First-principles data

cubic Pd6Zn2B(111) surface (Fm-3m, cubic), 18.3 Å thin film | WC | electronic density of states near the Fermi level (within about 0.2 eV) 0.271 states/eV per atom
Y8ZnAl2 (C2/m), (010) surface, 7.6 Å film | DFT-PBEsol | calculated E_gap 0.00 eV
monoclinic Mg3CoF8 (C2/m, monoclinic) | DFT (LDA) | largest on-site spin moment 2.607 μ_B
tetragonal Hf2WSi2(100) surface (P4/mbm, tetragonal), 9.9 Å thin film | PET-OMat-S (machine-learned potential) | surface energy γ 2.46 J/m^2
NiBiTe (P3m1), (11-20) surface, 12.0 Å film | DFT-PBEsol | electronic density of states near the Fermi level (within about 0.2 eV) 0.462 states/eV per atom
trigonal SrCaZn2Sn2 (P3m1, trigonal) | DFT-PBEsol (remark: without LO-TO splitting) | top zone-centre optical mode 194 cm^-1
orthorhombic Cr2Co3Ir3 (Fmmm, orthorhombic) | MACE-MPA-0 (machine-learned potential) | B0 245 GPa
BaSi2-type SrGe2, substitutional Ba on the Sr site (BaSr) (9-fold site), substituted fraction x = 1/8 | r²SCAN+D3(BJ)-ATM+SOC | energy of substitution 0.06 eV
SnGe2Si13 (Cm), neutral Si vacancy (site 6 of 9), 32-atom cell, from the pure elements | DFT-PBEsol (remark: doubtful: the cell, or its vacuum, may be too small for this result) | E_f 1.86 eV
Ga4B4P5TeSb2 (P1), close pair | DFT-HSE06 (remark: doubtful) | calculated widest DOS gap near the Fermi level EF 1.003 eV
tetragonal TaWMo2(110) surface (P4/mmm, tetragonal), 4.5 Å thin film | DFT (LDA) | electronic density of states near the Fermi level (within about 0.2 eV) 1.118 states/eV per atom
NbPtS2Se2 (Pm), sheet, 3 layers | r²SCAN+D3(BJ) | energy of cleavage 0.49 J/m^2
tetragonal VMoO5 (P4/n, tetragonal), substitutional Ge on the O site (Ge_{O}) (2-fold site), substituted fraction x = 1/20 | DFT-r2SCAN (remark: doubtful: it includes the strain energy of another functional's geometry) | energy of substitution 4.38 eV
rhombohedral KGdS2(11-20) surface (R-3m, rhombohedral), 4.0 Å thin film | HISS | conduction band minimum below the vacuum level 1.89 eV
cubic TiV2Ir(110) surface (F-43m, cubic), 8.5 Å thin film | DFT-HSE06 (remark: doubtful: it includes the strain energy of another functional's geometry) | surface energy γ 2.82 J/m^2
monoclinic ZrCu7Al5 (Cm, monoclinic), substitutional Zn on the Al site (ZnAl) (next to 5 Al, 8 Cu and 1 Zr), substituted fraction x = 1/10 | DFT-PBEsol | electronic density of states near the Fermi level (within about 0.4 eV) 0.316 states/eV per atom